Crystal, System, Method, Remark, Initial-state O 1s binding-energy shift (relative to its element's mean in the defect-free film) [eV], Initial-state O 1s binding-energy shift (relative to the same atom without the defect) [eV]
"amorphous multicomponent oxide with In, Ga and Zn cations in a mole ratio of 1:3:2", "O atom (bonded to 1 In, 1 Ga and 1 Zn; 2.15 Å from the defect) at an O vacancy (charge +2; the missing O was bonded to 3 Ga; nearest metals Ga at 1.7 Å, Ga at 1.9 Å, Zn at 3.1 Å, Zn at 3.3 Å and Ga at 3.4 Å)", r²SCAN, "not checked against measurements; a learned potential made the glass; includes a lasting rearrangement of the glass; without the cell's charged background, about 0.2 eV higher per unit of positive charge; with the core hole its sign may differ", 0.26, 0.53